Crystal  Symmetry  System  Theory  Result  lab value
CaBi2MgCdI2Br10  #5  -  r2SCAN  density 4.55 g/cm³; energy above competing phases 16 meV/atom; cohesive energy 2.72 eV/atom  -
Ce6Pd16Al7  #225  -  r2SCAN  density 8.69 g/cm³; energy above competing phases 32 meV/atom; cohesive energy 4.79 eV/atom; states at Fermi level 0.98 per eV per atom  -
Sr2Pb2Ti3O10  Fmm2  -  r2SCAN  density 6.70 g/cm³; energy above competing phases 33 meV/atom; cohesive energy 5.93 eV/atom  -
TiGe2F8  #12  -  r2SCAN+U+rVV10  density 3.67 g/cm³; energy above competing phases 31 meV/atom  -
Ca3Mg2Ru2Si2  I4/mmm  -  r2SCAN+rVV10  density 3.34 g/cm³; energy above competing phases 41 meV/atom; cohesive energy 4.17 eV/atom; states at Fermi level 0.53 per eV per atom  -
W2Te3Se  #6  -  r2SCAN+rVV10  density 9.00 g/cm³; energy above competing phases 17 meV/atom; cohesive energy 4.72 eV/atom; states at Fermi level 0.17 per eV per atom  -
SiC  #166  -  r2SCAN  density 3.16 g/cm³; energy above competing phases 135 meV/atom; cohesive energy 6.30 eV/atom  SiC (phase not stated): cohesive energy 6.34 eV per atom (bulk 3D crystal); SiC (α (6H), P63mc): density 3.2 g/cm³
NiGa2O4  #91  -  r2SCAN+U  density 6.16 g/cm³; energy above competing phases -45 meV/atom  -
B35C2N35  #25  -  HSE06+D3  density 2.32 g/cm³; energy above competing phases 89 meV/atom  -
CsSiTe2  #12  -  r2SCAN  density 4.09 g/cm³; energy above competing phases 43 meV/atom; cohesive energy 3.11 eV/atom  -
Ti29N31  #123  -  r2SCAN  density 5.24 g/cm³; energy above competing phases 39 meV/atom; cohesive energy 6.60 eV/atom; states at Fermi level 0.39 per eV per atom  -
Ti4Mo2N7  #164  -  r2SCAN  density 6.01 g/cm³; cohesive energy 6.11 eV/atom; states at Fermi level 0.372 per eV per atom  -
Li6O2Te  #62  -  r2SCAN  density 2.90 g/cm³; energy above competing phases 23 meV/atom; cohesive energy 3.63 eV/atom  -
Ni24Ge24C  #6  no spin  r2SCAN  density 8.08 g/cm³; cohesive energy 4.52 eV/atom; states at Fermi level 0.32 per eV per atom  -
ScPt5Si  #123  -  PBEsol  density 16.15 g/cm³; energy above competing phases -20 meV/atom; states at Fermi level 0.37 per eV per atom  -
Au5Ga6Al6Si  #8  -  r2SCAN  density 8.09 g/cm³; energy above competing phases 40 meV/atom; cohesive energy 3.63 eV/atom; states at Fermi level 0.24 per eV per atom  -
BaRhSb  #198  -  r2SCAN  density 6.87 g/cm³; energy above competing phases 13 meV/atom; cohesive energy 4.25 eV/atom; states at Fermi level 0.25 per eV per atom  -
Y8Bi5Sn3Te24  #8  -  r2SCAN+rVV10  density 6.27 g/cm³; energy above competing phases 60 meV/atom; cohesive energy 3.86 eV/atom; states at Fermi level 0.26 per eV per atom  -
GeSi3C4  I-42m  -  r2SCAN+rVV10  density 3.99 g/cm³; energy above competing phases 86 meV/atom; cohesive energy 6.33 eV/atom  -
LiHf3NiPt2AlSn2  Imm2  -  PBEsol  density 11.58 g/cm³; energy above competing phases 34 meV/atom  -
TaNb5C6  #193  -  r2SCAN  density 8.87 g/cm³; energy above competing phases 14 meV/atom; cohesive energy 7.79 eV/atom; states at Fermi level 0.23 per eV per atom  -
ThZrBi  #12  -  r2SCAN+rVV10  density 10.24 g/cm³; energy above competing phases 117 meV/atom; cohesive energy 5.38 eV/atom; states at Fermi level 0.76 per eV per atom  -
Rb3AsSe3  #198  -  r2SCAN+rVV10  density 3.74 g/cm³; energy above competing phases -54 meV/atom; cohesive energy 3.02 eV/atom  -
Nb24C19O  P2  no spin  r2SCAN  density 7.66 g/cm³; cohesive energy 7.61 eV/atom; states at Fermi level 0.397 per eV per atom  -